Computed values

bond-breaking step MoOCl3* → MoOCl2* + chlorine adatom on molybdenum (110) with a preadsorbed CH3 density of 7.1 nm⁻², 1.12 nm² cell | r2SCAN+rVV10//rev-vdW-DF2 (remark: the same calculation in rev-vdW-DF2 missed its lab check on clean surfaces' barriers; the layer rearranges into a higher form than its reference, and a lower one may exist; the barrier may be too high, as the path starts above the reactants' lowest state; the saddle has no imaginary mode on a rigid slab; an earlier saddle may be higher) | activation energy from the adsorbed reactant 1.16 eV
tetragonal TiAl (P4/mmm), L10 structure, in shear on (001) along [110], other stresses relaxed | DFT-PBEsol (remark: the same calculation in r2SCAN missed its lab check; in r2SCAN an instability sets in before the peak) | ideal shear strength (first maximum of the true stress) 16.8 GPa
a-In2O3, H atom (of a hydroxyl; nearest O at 0.986 and 1.88 Å; its O has In at 2.23 Å (which has 6 O), In at 2.38 Å (5 O), In at 2.59 Å (5 O)) at interstitial H (charge -1; as a hydroxyl; nearest metals In at 2.5 Å, In at 2.6 Å, In at 2.8 Å, In at 2.9 Å and In at 3.0 Å) | HSE06 on r2SCAN geometries (remark: such values missed their lab check, which had only other elements; a learned potential made the glass; it may ionize in a larger cell; metals trap two of the electrons, and in HSE06 such forms are almost never as stable as charge +1; includes a lasting rearrangement of the glass) | C_Q(²H) 0.234 MHz | quadrupolar asymmetry parameter η_Q 0.07
cubic ZrN (Fm-3m), sulfur interstitial (S_i), most stable site, S takes a site of N and pushes that atom out, S next to 6 Zr, host N displaced off the lattice sites, S taken from H2S with release of H2 | RPBE on rescaled r2SCAN geometries (remark: not checked against measurements; the lowest interstitial has a host atom off its site, which may take a high barrier to reach; in the undisturbed crystal it would dissolve less, bind to vacancies much more strongly and perhaps move faster; the small cell strains the interstitial, raising its energy) | E_sol (no ZPE) 5.40 eV | solution energy including r2SCAN zero-point energy 5.34 eV